Task: estimate the r²SCAN+rVV10 result for the etch step *AlI + *I → AlI2(g) (the Al is an adatom, and takes I from the terrace) on Al(111) with 3.6 I/nm² on the terrace (1.10 nm² surface cell) (remark: the saddle may be that of another motion).
Answer: aluminum-iodine distance in the transition-state geometry, for the bond that forms 3.94 Å, Al-I interatomic distance at the saddle point, shorter of two bonds the reaction breaks 2.67 Å, Al–I distance at the saddle point, longer of two bonds broken by the reaction 3.42 Å and minimum possible magnitude of the TS imaginary frequency 15 cm-1